Computed values

Task: estimate the HSE06 hybrid DFT result for AsCdPSi (Cc).
Answer: calculated minimum direct band gap 1.83 eV, calculated fundamental gap including spin–orbit effects 1.81 eV, crystal density 4.54 g/cc and formation energy with respect to competing phases 3 meV per atom

Q: What does HSE06 hybrid DFT give for C2CaO6Sr (Pmc21)?
A: The calculated minimum direct band gap is 6.85 eV and the calculated fundamental gap including spin–orbit effects is 6.78 eV.